Simulation summary

Compound & Theory & Remark & Result \\
\hline
the gas-phase reaction [AlCl2(OEt)]2 → 2 AlCl2(OEt) & ωB97M(2)//PBE0-D3(BJ) & not checked against measurements & ΔH$_{diss}$ at 298 K 295.4 kJ/mol \\
gas-phase reaction [BF3]2 → 2 BF3 & ωB97M-V//PBE0-D3(BJ) & not checked against measurements; the dimer is a loose pair & ΔH$_{diss}$ at 298 K 4.9 kJ/mol; ΔG (298 K, 1 bar) -27 kJ/mol; ΔG (500 K, 1 bar) -54 kJ/mol; ΔG (700 K, 1 bar) -80 kJ/mol \\
gas-phase reaction [BeEt2]2 → 2 BeEt2 & ωB97M(2)//PBE0-D3(BJ) & not checked against measurements & ΔH$_{diss}$ at 298 K 93.4 kJ/mol \\
gas-phase reaction [CuF]2 → 2 CuF & ωB97M-V//PBE0-D3(BJ) & not checked against measurements; unsure, as CCSD(T) disagrees & ΔH$_{diss}$ at 298 K 167.5 kJ/mol; ΔG (298 K, 1 bar) 130 kJ/mol; ΔG (500 K, 1 bar) 104 kJ/mol; ΔG (700 K, 1 bar) 79 kJ/mol \\
the gas-phase reaction [In(OEt)]2 → 2 In(OEt) & PBE0-D3(BJ) & not checked against measurements & ΔH$_{diss}$ at 298 K 149.1 kJ/mol; ΔS(298 K, 1 bar) for the reaction 182 J/(mol K) \\
gas-phase reaction Nb2Br10 → 2 NbBr5 & ωB97M(2)//PBE0-D3(BJ) & not checked against measurements & heat of dissociation at 298 K 70.4 kJ/mol \\
gas-phase reaction [La(OMe)3]2 → 2 La(OMe)3 & r2SCAN-D4//PBE0-D3(BJ) & not checked against measurements & ΔH$_{diss}$ at 298 K 193.3 kJ/mol \\
gas-phase reaction [Mg(NiPr2)2]2 → 2 Mg(NiPr2)2 & ωB97M(2)//PBE0-D3(BJ) & not checked against measurements & ΔH$_{diss}$ at 298 K 176.6 kJ/mol \\
the gas-phase reaction Al2(CH3CH(CH2)CH3)6 → 2 Al(CH3CH(CH2)CH3)3 & r2SCAN+rVV10//PBE0-D3(BJ) & not checked against measurements & heat of dissociation at 298 K 79.6 kJ/mol \\
gas-phase reaction [BCl2(OMe)]2 → 2 BCl2(OMe) & PBE0-D3(BJ) & not checked against measurements & ΔH$_{diss}$ at 298 K 36.1 kJ/mol; ΔS(298 K, 1 bar) for the reaction 213 J/(mol K) \\
gas-phase reaction Hf2Br8 → 2 HfBr4 & RPBE//PBE0-D3(BJ) & not checked against measurements & heat of dissociation at 298 K -38.8 kJ/mol \\
gas-phase reaction [InMe2(OiPr)]2 → 2 InMe2(OiPr) & CCSD(T)//PBE0-D3(BJ) & not checked against measurements & ΔH$_{diss}$ at 298 K 218.9 kJ/mol \\